1. an 8-layer stack of BN in Ab Bc Ca Ab Bc Ca Ab Bc stacking, sites lettered from the bottom, anions in capitals: HSE06 on r²SCAN+rVV10 geometries (remark: not checked against measurements) mean electrostatic potential at layer 2's atoms minus layer 1's (from the bottom) 133.2 mV, mean electrostatic potential at layer 3's atoms minus layer 2's (from the bottom) 120.0 mV, mean electrostatic potential at layer 4's atoms minus layer 3's (from the bottom) 119.9 mV, mean electrostatic potential at layer 5's atoms minus layer 4's (from the bottom) 119.7 mV, mean electrostatic potential at layer 6's atoms minus layer 5's (from the bottom) 118.0 mV, mean electrostatic potential at layer 7's atoms minus layer 6's (from the bottom) 115.9 mV
2. a 5-layer stack of WSe2 in AbA CaC BcB CbC BcB stacking, sites lettered from the bottom, anions in capitals: rev-vdW-DF2 with spin-orbit coupling (remark: not checked against measurements) mean electrostatic potential at layer 2's atoms minus layer 1's (from the bottom) 61.2 mV, mean electrostatic potential at layer 3's atoms minus layer 2's (from the bottom) 51.8 mV, mean electrostatic potential at layer 4's atoms minus layer 3's (from the bottom) 0.4 mV, mean electrostatic potential at layer 5's atoms minus layer 4's (from the bottom) -9.3 mV